Simulation summary

crystal & symmetry & case & method & remark & result & observed \\
\hline
SrC2 & C2/m & - & HSE06 & - & calculated energy gap 1.1 eV & - \\
TiCrB4 & P6/mmm & - & r2SCAN & - & average volume per atom 8 Å³/atom & - \\
tetragonal TiMoCo2Si2 & I-42d & - & HSE06 & - & calculated energy gap 1.2 eV & - \\
Sr3Sc2O5Se & P4/mmm & - & HSE06 & - & calculated energy gap 4.2 eV & - \\
tetragonal BaCoZnAs2 & I-4m2 & - & r2SCAN & - & largest site-resolved magnetic moment 2.02 μ_B; magnetisation μ_0M 0.00 T; Fermi-level spin polarization magnitude 0.00 %; energy by which FM order is favored over the best competing order -163 meV per magnetic atom & - \\
gray arsenic & R-3m & (0001) surface & r²SCAN+rVV10 & - & work function Φ 4.5 eV & As (R-3m): work function = 4.79 eV (photoelectric) \\
monoclinic CuCrTiO4 & C2/m & - & r²SCAN+U & the magnetic order is undecided & magnetic moment per atom 0.1 μ_B/atom & - \\
orthorhombic CuSi3 & Pmma & - & PET-MAD, harmonic, on a structure that the potential relaxed and DFT didn't & - & lowest Γ-point optical phonon frequency from a machine-learned potential (negative if imaginary) 15 cm^-1; maximum phonon frequency at Γ from a machine-learned interatomic potential (no NAC) 513 cm^-1; lowest cell-doubling zone-boundary phonon frequency (MLIP, imaginary modes shown as negative) -51 cm^-1; MLIP minimum phonon frequency ω_min (negative if imaginary, otherwise 0) -51 cm^-1; MLIP maximum phonon frequency 513 cm^-1 & - \\
Al2S3 & R-3c & - & r2SCAN & - & modulus of elasticity in shear 60 GPa; modulus of elasticity 151 GPa & - \\
monoclinic La4Zn5P & P2/m & - & r2SCAN & - & formation enthalpy -0.6 eV/atom & - \\
trigonal HfZr3Re6Zn2 & P3m1 & - & r²SCAN, at 300 K with vibrations & - & equilibrium volume at room temperature (r2SCAN + phonons) 17.04 Å³/atom & - \\
CaFeIn & Pnma & - & r2SCAN & - & crystal density 4.99 g cm⁻³; energy relative to competing phases 362 meV atom⁻¹; E_coh 3.08 eV/atom; N(E_F) 0.46 per eV per atom & - \\
orthorhombic Ag2Nb2S5 & Pmm2 & - & r²SCAN+rVV10 & - & largest site-resolved magnetic moment 0.20 μ_B; magnetisation μ_0M 0.00 T; Fermi-level spin polarization magnitude 0.00 %; energy by which FM order is favored over the best competing order -6 meV per magnetic atom & - \\
Mg2SnPBr3 & P4/nmm & - & r²SCAN+rVV10 & - & crystal density 3.79 g cm⁻³; energy relative to competing phases 306 meV atom⁻¹; E_coh 3.07 eV/atom; N(E_F) 0.28 per eV per atom & - \\
Ba2NiPdNH & Pmmm & - & r2SCAN & - & min. optical phonon freq. (Γ point) 64 cm^-1; maximum phonon frequency ω_max at the Gamma point (no NAC) 955 cm^-1 & - \\
hexagonal ZrNbAl & P63/mmc & - & r2SCAN & - & crystal density 6.23 g cm⁻³; energy relative to competing phases 37 meV atom⁻¹; E_coh 5.59 eV/atom; N(E_F) 0.41 per eV per atom & - \\
orthorhombic YW4B & Pmmn & compare: mixture & BEEF-vdW & - & DFT formation energy E_form (BEEF-vdW) -0.126 eV/atom; BEEF-vdW ensemble standard deviation of the formation energy 0.020 eV/atom; ensemble spread of the energy of decomposition into competing phases 6 meV atom⁻¹; fraction of ensemble samples in which its formation from the competing phases is energetically favourable 0.00 % & - \\
Fe3H & P-4m2 & - & r2SCAN & - & largest site-resolved magnetic moment 2.86 μ_B; magnetisation μ_0M 2.42 T; Fermi-level spin polarization magnitude 34 %; energy by which FM order is favored over the best competing order 102 meV per magnetic atom & - \\
triclinic WMoS8 & P1 & - & the RPA on formation and cohesion (on r²SCAN's orbitals) & - & formation energy from exact exchange plus RPA correlation (EXX+RPA) -0.52 eV/atom; RPA cohesive energy 4.18 eV/atom & - \\
MnAlZrO5 & P21/c & - & r²SCAN+U & - & largest site-resolved magnetic moment 3.21 μ_B; magnetisation μ_0M 0.00 T; energy by which FM order is favored over the best competing order -25 meV per magnetic atom & - \\
orthorhombic Mn2W2O9 & Pmmn & - & r2SCAN & - & crystal density 5.72 g cm⁻³; energy relative to competing phases 148 meV atom⁻¹; E_coh 5.78 eV/atom & - \\
CuWNO6 & P21/c & - & r²SCAN+rVV10 & - & magnetic moment per atom 0.0 μ_B/atom & - \\
tetragonal Zn3Sb2As4 & P43212 & - & r²SCAN+rVV10 & - & crystal density 5.35 g cm⁻³; energy relative to competing phases 14 meV atom⁻¹; E_coh 2.68 eV/atom & - \\
monoclinic Pt2MoO7 & P21/c & temperature: 1600 & PET-MAD, by classical dynamics at 300 K & - & coefficient of linear thermal expansion (CLTE) at room temperature from MD simulations using a universal machine-learning potential 6.7 ppm/°C & - \\
rhombohedral Ba2ZnIrO6 & R-3m & - & r2SCAN & - & formation enthalpy -2.0 eV/atom & - \\
half-Heusler FeTiTe & - & (100) surface, NSP calculation & r2SCAN & - & surface energy σ 1.9 J/m² & - \\
orthorhombic HfAl3Si & Pmma & - & r2SCAN & - & magnetic moment per atom 0.0 μ_B/atom & - \\
Ba3HfSe5 & P4/ncc & - & r2SCAN & - & formation enthalpy -2.1 eV/atom & - \\
hexagonal manganese monogermanide & P63/mmc & (11-23) surface & r2SCAN & - & work function Φ 4.3 eV & - \\
monoclinic Na5LiB6O12 & C2 & - & r2SCAN & - & formation enthalpy -2.4 eV/atom & - \\
orthorhombic Al2Ge & Pmma & - & r2SCAN & - & crystal density 3.77 g cm⁻³; energy relative to competing phases 80 meV atom⁻¹; E_coh 3.61 eV/atom; N(E_F) 0.33 per eV per atom & - \\
MnCrRuO6 & P42nm & - & r²SCAN+U & - & bulk modulus B_0 233 GPa & - \\